Calculated properties

Compound; Functional; Remark; log10 of the rate constant of the forward reaction in s⁻¹ at 200 °C; log10 of the rate constant of the forward reaction in s⁻¹ at 300 °C; log10 of the rate constant of the forward reaction in s⁻¹ at 400 °C; log10(k_rev/s⁻¹) at 300 °C, per site at unit coverages; log10 of the probability of reaction per surface impingement from the gas at 300 °C
elementary step CH3Cl* → CH3* + Cl* at the Al/Rh-terminated (110) surface of RhAl; harmonic transition-state theory on rev-vdW-DF2; this method missed its lab check on barriers; 6.1; 7.4; 8.4; -2.1; -3.9